crystal, symmetry, case, functional, result
Y2SiS, I41/amd, (100) surface, DFT (r2SCAN), WF 3.7 eV
Y3Pd2, R-3, -, r2SCAN+rVV10, shear modulus G 10 GPa; Young's modulus 28 GPa
A15 Mo3Pt, -, -, r2SCAN+rVV10, shear modulus G 94 GPa; Young's modulus 253 GPa
Ag7AuAl8O16, P-6m2, carriers: electrons, "HSE06 with spin-orbit coupling where it matters, over all directions", electron effective mass m* 0.62 m_0
Na8Tl7Ni8GaF48, P312, -, hybrid DFT (HSE06), formation energy per atom -2.4 eV atom⁻¹
CaAu3Ga3, P21/m, Ne in an interstitial position, DFT (r2SCAN), change in cell volume induced by one extra neon atom 29.8 Å3; change in total magnetic moment of the cell on adding one Ne atom 0.00 μB
Pr4C2Br5, C2/m, -, r2SCAN+rVV10, average volume per atom 27 A^3/atom
MnBO3, C2/c, -, "HSE06 (on a learned potential's structures, which DFT didn't relax again where its forces were small, with any size correction from that potential's own relaxations, and in HSE06's lattice)", lowest barrier to long-range interstitial Cu migration with the HSE06 hybrid functional 0.307 eV